Crystal; Space group; System; Theory; Remark; Result
α-cristobalite SiO2(101) with 4.9 single silanols per nm²; -; "band of the rock of CH3 bonded to Al (mixed with the motion of the slab's own bonds; 2 modes per cell) at the reacting site after the step O-SiMe3* + AlMe2(OiPr) → O-AlMe(OiPr)* + SiMe4 (earlier: SiMe3(NMe2) binds at O-H and loses NMe2 as HNMe2), 1.6 nm² cell"; GGA-PBEsol; "such values missed their lab check in r2SCAN+rVV10; the product may have lower forms; less sure, as it couples to atoms that were held"; intensity-weighted centroid of the harmonic frequencies 636 cm-1
HI* on Rh(111) bearing 2.5 pre-adsorbed N,N′-dimethylacetamidinate (Me-amd) ligands per nm²; -; 1.57 nm² cell, Me-amd: N,N'-dimethylacetamidinate; optB88-vdW//rev-vdW-DF2; "the same calculation in rev-vdW-DF2 missed its lab check on clean surfaces; an adsorbed state may be short-lived; the clean surface's cell may differ in width"; change in E_ads with respect to the pristine surface (positive = less strongly bound) 0.00 eV
ordered Ga0.875Al0.125As; F-43m; tungsten replacing gallium, ordered-alloy cell, site 4a, As coordination number 4, mean interatomic distance to these As atoms 2.46 Å; HSE; "spin-orbit coupling matters here, and is left out; less sure for a partly filled d or f shell; a charge may not be stable"; "E(0/-1) - E_VBM 1.43 eV; E_CBM - E(0/-1) 0.05 eV"
(100) surface of Si0.5Ge0.5 in the 2×1 reconstruction with one H at each end of every dimer; -; "etch step (*Si)GeF3 + HF(g) → *SiH + GeF4(g) (HF breaking the last Ge-Si back bond; once the site has reacted with 2 HF), surface Ge with pre-reaction bonds to F of 1.73, 1.75 and 1.75 Å and to Si of 2.39 Å, of which the 2.39 Å one breaks, lateral cell area 1.22 nm²"; HSE06-D3(BJ)//r²SCAN+rVV10; "not checked against measurements; one random arrangement of the alloy"; reactant adsorption energy (negative if bound) -0.37 eV
Sn_Si defect 2.1 Å beneath the Sc-terminated (010) surface of ScSi; -; c < a < b setting; r²SCAN+rVV10 on rescaled rev-vdW-DF2 geometries; the same calculation in rev-vdW-DF2 missed its lab check on pure metals; substitution energy E_sub (Sn from solid α-Sn, Si to solid Si) 0.89 eV
monoclinic ZrO2; P21/c; N on O's site next to Ta on Zr's site, charge -1, spin 1/2, on the O site with 4 Zr at a mean 2.21 Å, about C1 symmetry, nucleus: Zr with 6 O at 2.07 to 2.32 Å and 1 N at 2.19 Å, 3.26 Å from the atom with the most spin; r²SCAN on HSE06 geometries; -; Voronoi spin population of the atom 0.067 electrons
(OH + H)/Si(100)-(2×1) at one pair per dimer with all OH along the same edge of the row; -; "reaction O-H* + O-SiH(NMe2)2* → (O)2SiH(NMe2)* + HNMe2 (later ligand exchange; following O-H* + SiH(NMe2)3 → O-SiH(NMe2)2* + HNMe2; the grafted Si is bonded to one O of the surface), periodic cell with a 1.18 nm² cross section"; transition-state theory on rev-vdW-DF2//r²SCAN+rVV10; "r2SCAN+rVV10 missed its lab check on barriers; may be largely strain"; "log₁₀(k/s⁻¹) for barrier crossing at 100 °C 1.1; log₁₀(k/s⁻¹) for barrier crossing at 200 °C 3.6; log₁₀(k/s⁻¹) for barrier crossing at 300 °C 5.3; log₁₀(k/s⁻¹) for barrier crossing at 400 °C 6.4"
amorphous indium-zinc oxide (1:3 In:Zn); -; "O atom (bonded to 2 In and 2 Zn; 2.62 Å from the defect) at an O vacancy with one H 3.0 Å away (charge -1; as H on metal; the missing O was bonded to 1 In and 3 Zn; the metals nearest to the vacant site are Zn at 1.4 Å, Zn at 1.5 Å, In at 2.1 Å, Zn at 2.5 Å and Zn at 3.2 Å)"; r²SCAN; "such values missed their lab check; a learned potential made the glass; it may ionize in a larger cell; metals trap two of the electrons, and in HSE06 such forms are almost never as stable as charge +1"; "¹⁷O C_Q 3.82 MHz; EFG tensor asymmetry 0.56"